DFT results

| formula | system | functional | remark | Fermi level, counted upwards from the conduction band minimum, at which the ion takes two electrons and parts into a neutral O vacancy and a distant ion (charge +1) [eV] |
|---|---|---|---|---|
| substitutional fluorine impurity (F_O) in amorphous InGaZnO4 | at an O site originally bonded to In at 2.05 Å, In at 2.06 Å, In at 2.12 Å | HSE06 (relaxed in HSE06) | a learned potential made the glass; not checked against measurements; one site in one model | 0.37 |